Crystal; Space group; observed; Method; Result
LaBiTe; P4/nmm; -; r2SCAN+D4; "density 8.05 g/cm³; energy above the convex hull of competing phases -85 meV atom⁻¹; electronic DOS g(EF) 0.13 per eV per atom"
CuAlCr2Rh2S8; Imm2; -; r2SCAN; "density 4.51 g/cm³; energy above the convex hull of competing phases 0 meV atom⁻¹; cohesion energy 4.38 eV per atom"
rock-salt calcium polonide; -; density = 6.04 g/cm³ (halite type); PBEsol; "density 6.14 g/cm³; energy above the convex hull of competing phases -350 meV atom⁻¹"
InSn2SbO8; C2/m; -; r2SCAN; "density 6.85 g/cm³; energy above the convex hull of competing phases 1 meV atom⁻¹"
KNaAl2Te4; P4/mcc; -; r2SCAN; "density 4.19 g/cm³; energy above the convex hull of competing phases 11 meV atom⁻¹; cohesion energy 3.17 eV per atom"
In1 Nb1 O3; No. 227; -; r2SCAN; "density 5.74 g/cm³; energy above the convex hull of competing phases 67 meV atom⁻¹; electronic DOS g(EF) 0.05 per eV per atom"
Al1 Ge2 N10 Sc2 Ti4; No. 164; -; r2SCAN; "density 4.97 g/cm³; energy above the convex hull of competing phases 83 meV atom⁻¹; cohesion energy 5.95 eV per atom; electronic DOS g(EF) 0.26 per eV per atom"
B1 O6 Sb1 Te1; No. 159; -; r2SCAN+rVV10; "density 5.29 g/cm³; energy above the convex hull of competing phases 21 meV atom⁻¹; cohesion energy 4.86 eV per atom"
Au4 Pd5 Sm1; No. 65; -; r2SCAN; "density 14.27 g/cm³; energy above the convex hull of competing phases 45 meV atom⁻¹; electronic DOS g(EF) 0.28 per eV per atom"
SrAg2SiS4; I-42m; density = 4.379 g/cm³ (tetragonal, X-ray density); r2SCAN; "density 4.35 g/cm³; energy above the convex hull of competing phases -13 meV atom⁻¹; cohesion energy 4.02 eV per atom"
S3 V1; No. 11; -; r2SCAN+rVV10; "density 3.43 g/cm³; energy above the convex hull of competing phases 23 meV atom⁻¹; cohesion energy 4.33 eV per atom"
B4 C1 Sc1 Zr2; No. 194; -; r2SCAN; "density 5.36 g/cm³; energy above the convex hull of competing phases 35 meV atom⁻¹; cohesion energy 6.93 eV per atom; electronic DOS g(EF) 0.19 per eV per atom"